Calculated properties

1. ZrRu3Si2 (P6/mmm): AM05 formation energy -0.6 eV per atom
2. tetragonal Mg5 S1 Se4 (I4/mmm, #139): DFT-PBEsol formation energy -1.3 eV per atom